Simulation summary

(110)-oriented MgCu2SiTe3Se surface in Cm
functional: r2SCAN+rVV10
specific surface energy: 0.5 J/m^2